crystal; symmetry; system; method; formation energy E_f [eV]
SnGe3Se4; Pm; neutral Se vacancy (site 4 of 4), 32-atom cell, from the pure elements; rev-vdW-DF2; 2.23